NaCuSc2Cl8 (P-1) by r²SCAN+rVV10 -> effective mass of electrons in the layer plane 1.4 m_0, density-of-states mass of conduction electrons 5.2 m_0, CB effective density of states at room temperature 3e+20 cm⁻³, energy of the next conduction band above the lowest one 0.40 eV, hole effective mass m_p* 13 m_0, in-plane hole effective mass 14 m_0